Calculated properties

| Crystal | Symmetry | System | Theory | Remark | Result |
|---|---|---|---|---|---|
| RbSrCaO6I | R3 | at 10 GPa | r2SCAN | - | static permittivity 9 |
| hexagonal NbS | P-6m2, No. 187 | +2% biaxial strain in the (10-10) plane, other dimensions held | MS-B86bl | - | density of states within about 0.2 eV of the Fermi level 0.657 states/eV per atom; mean Fermi velocity 5.617 10⁵ m/s; energy relative to the unstrained cell 15.95 meV/atom; mean in-plane stress, positive in tension 8.264 GPa |
| monoclinic Nb5Zr | C2/m, No. 12 | - | r2SCAN | - | density of states within about 0.2 eV of the Fermi level 1.416 states/eV per atom |
| Mg2Cu3P | R-3m | - | HSE06 | - | calculated band gap 0.0 eV |
| tetragonal Ag2Cs3Cl2Br3 | I4/mmm, No. 139 | -2% uniaxial strain along [110] | HSE06 | - | calculated band gap 3.6 eV |
| trigonal LuLa2O3 | P-3m1, No. 164 | - | MACE-MPA-0 (machine-learned potential) | - | bulk modulus 128 GPa |
| orthorhombic CuPtZr4 | Cmmm, No. 65 | - | MACE-MPA-0 (machine-learned potential) | - | bulk modulus 144 GPa |
| orthorhombic In2B3P5 | Imm2, No. 44 | - | PBEsol | without LO-TO splitting | top optical phonon 741 cm-1 |
| rhombohedral In4HgAs4S | R3m, No. 160 | - | r2SCAN | - | energy of formation -0.4 eV/atom |
| triclinic In2Ag2SeSTe2 | P1, No. 1 | - | r2SCAN | without LO-TO splitting | top optical phonon 290 cm-1 |
| monoclinic Au3AgLi4Se4 | C2/m, No. 12 | on the lattice of Li4AgAu3S4 | HSE06 | without LO-TO splitting | top optical phonon 444 cm-1 |
| tetragonal Al4Ga2P3As3 | P-4m2, No. 115 | - | r2SCAN | - | energy of formation -0.6 eV/atom |